Simulation summary

amorphous HfO2 with 6.7 OH per nm², reaction O-H* + HfCp(NMe2)3 → O-Hf(C5H5)(NMe2)2* + HNMe2 (HfCp(NMe2)3 = (cyclopentadienyl)tris(dimethylamido)hafnium) at a full inhibitor layer of 1,2,4-triazole (bound by triazole + OH* → C2H2N3* + H2O; 4.2 per nm²), 1.19 nm² cell, gas at 10 Pa by transition-state theory on optB88-vdW//r2SCAN+rVV10 (remark: not checked against measurements; a surface atom is drawn up, over an unknown barrier; from a constrained structure, not a true saddle; one patch of a glass that a learned potential made; with estimated vibrations) => log10 of the rate constant from the adsorbed state in s⁻¹ at 250 °C -10.1
amorphous Al2O3 with 7.2 OH per nm², reaction O-H* + Ru(EtCp)(dmpd) → O-Ru(dmpd)* + EtCpH (Ru(EtCp)(dmpd) = (2,4-dimethylpentadienyl)(ethylcyclopentadienyl)ruthenium), 1.11 nm² cell, gas at 10 Pa by transition-state theory on rev-vdW-DF2//r2SCAN+rVV10 (remark: this method missed its lab check on sticking probabilities; crowded by its periodic images; one patch of a glass that a learned potential made; the slab has a lower form) => log10 of the rate constant from the adsorbed state in s⁻¹ at 250 °C -2.5
alpha-cristobalite SiO2(101) with 4.9 surface NH2 sites/nm², reaction N-H* + Hf(MeCp)2Me(OMe) → N-Hf(MeCp)2(OMe)* + CH4 (Hf(MeCp)2Me(OMe) = methoxo(methyl)bis(methylcyclopentadienyl)hafnium), surface cell area 1.63 nm², p = 10 Pa by transition-state theory on rev-vdW-DF2//r2SCAN+rVV10 (remark: this method missed its lab check on sticking probabilities; the slab has a lower form; the surface is metastable, as it has a lower form; with estimated vibrations) => log10 of the rate constant from the adsorbed state in s⁻¹ at 250 °C -1.9
clean ruthenium (0001) surface, reaction NiCp2 → Ni(C5H5)* + C5H5* (NiCp2 = bis(cyclopentadienyl)nickel) at a full inhibitor layer of (dimethylamino)trimethylsilane (bound by SiMe3(NMe2) → SiC5H14N* + ½ H2; 1.9 per nm²), surface cell area 1.57 nm², p = 10 Pa by transition-state theory on optB88-vdW//r2SCAN+rVV10 (remark: not checked against measurements; from a constrained structure, not a true saddle; the inhibitors move aside, over an unknown barrier; the top may be a constrained point on the way into the layer; with estimated vibrations) => log10 of the rate constant from the adsorbed state in s⁻¹ at 250 °C 4.6